Computed values

1. a Ga dangling bond (backed by three N) near the interface of SiO2 on the polar faces of Al0.25Ga0.75N, 0.6 Å into the Al0.25Ga0.75N from interface 1, the metal face, (0001), of Al0.25Ga0.75N against SiO2, total charge 0, reaction: among the atoms of Ga• + NH3, a step that breaks N-H and forms Ga-H: LC-ωPBE (remark: one path at one site in one model; not checked against measurements) energy of the initial state relative to the neutral dangling bond alone and NH3 in the gas -1.21 eV, energy of the final state relative to the neutral dangling bond alone and NH3 in the gas 0.17 eV